{"compound": "ZnAl2SnAs4", "space_group": "I-42m, no. 121", "method": "DFT-r2SCAN", "lowest ω_opt(Γ) (< 0 if imaginary) [1/cm]": 84.77}
{"compound": "ordered Al0.5Ga0.5P", "space_group": "Pmn21, no. 31", "method": "DFT-PBEsol", "maximum phonon frequency at Γ (simulation cell) [1/cm]": 455.1, "alloy formation enthalpy from the P42/mnm parent compounds AlP and GaP [meV atom⁻¹]": 4.084}
{"compound": "ordered In0.25Al0.75N", "space_group": "Pm, no. 6", "system": "+2% biaxial strain in the (010) plane, other dimensions held", "method": "DFT-r2SCAN", "average nearest-neighbor distance ⟨dNN⟩ [Å]": 1.936, "shortest center-to-vertex distance in the N coordination polyhedron [Å]": 1.860, "distance from nitrogen to the furthest atom in its first coordination sphere [Å]": 2.191}
{"compound": "ScAgGa2", "space_group": "P4/mmm, no. 123", "method": "DFT-r2SCAN", "cell volume per atom [Å³/atom]": 17}